Simulation summary

## a free-standing (011) film of 8 cation layers cut from polar orthorhombic (Pca21) ZrO2, polar axis c, with 1 × (O replaced by N on the positive face and H⁺ added on the negative face) per 38 Å² cell
r²SCAN+rVV10 results
remark: not checked against measurements
deviation of the cation interplanar spacing d_1,2 from its bulk value (planes indexed from the surface with positive polarization charge): -28.5 %
deviation of the cation interplanar spacing d_2,3 from its bulk value (planes indexed from the surface with positive polarization charge): 12.7 %
deviation of the cation interplanar spacing d_3,4 from its bulk value (planes indexed from the surface with positive polarization charge): -3.7 %
deviation of the cation interplanar spacing d_4,5 from its bulk value (planes indexed from the surface with positive polarization charge): 2.8 %
deviation of the cation interplanar spacing d_5,6 from its bulk value (planes indexed from the surface with positive polarization charge): -2.5 %
deviation of the cation interplanar spacing d_6,7 from its bulk value (planes indexed from the surface with positive polarization charge): 4.8 %

## vacuum-separated Hf$_{0.5}$Zr$_{0.5}$O$_2$ (001) slab containing 6 cation planes and constructed from the non-centrosymmetric orthorhombic structure (space group Pca2_1), polar axis c, Hf and Zr in alternate planes, 1×2 cell, with 3 × (OH⁻ added on the positive face and H⁺ added on the negative face) per 53 Å² cell
r²SCAN+rVV10 results
remark: not checked against measurements
deviation of the cation interplanar spacing d_1,2 from its bulk value (planes indexed from the surface with positive polarization charge): 0.2 %
deviation of the cation interplanar spacing d_2,3 from its bulk value (planes indexed from the surface with positive polarization charge): 0.2 %
deviation of the cation interplanar spacing d_3,4 from its bulk value (planes indexed from the surface with positive polarization charge): 0.3 %
deviation of the cation interplanar spacing d_4,5 from its bulk value (planes indexed from the surface with positive polarization charge): 0.4 %
deviation of the cation interplanar spacing d_5,6 from its bulk value (planes indexed from the surface with positive polarization charge): 0.2 %

## isolated slab with 8 metal-atom layers built from bulk P42/nmc HfO$_2$ in the (100) orientation, indexed on a 3.6 × 3.6 × 5.2 Å cell, with 1 × (O replaced by 2 Cl) on each face per 37 Å² cell
r²SCAN+rVV10 results
remark: not checked against measurements; it may have no barrier to the lower form; only metastable
percent change in the distance between cation planes 1 and 2 with respect to the bulk (counting inward from each surface and averaging the two): -11.5 %
percent change in the distance between cation planes 2 and 3 with respect to the bulk (counting inward from each surface and averaging the two): 5.8 %
percent change in the distance between cation planes 3 and 4 with respect to the bulk (counting inward from each surface and averaging the two): 0.2 %
percent change in the distance between cation planes 4 and 5 with respect to the bulk (counting inward from each surface and averaging the two): -0.4 %